First-principles data

We ran r2SCAN with HSE06 band edges on the NiSi/Si(110) interface, with Ag segregation (remark: this method failed its lab check) and found that its barrier height ΦBn is 0.52 eV and its barrier height ΦBp is 0.60 eV.

We ran r2SCAN+rVV10 with HSE06 band edges on a rhombohedral PdCoO₂(0001) contact to orthorhombic Cs₂P₃(001) (remark: this method failed a lab check: a barrier's change between two metals on one substrate) and found that its barrier height ΦBn is 1.32 eV and its barrier height ΦBp is 0.07 eV.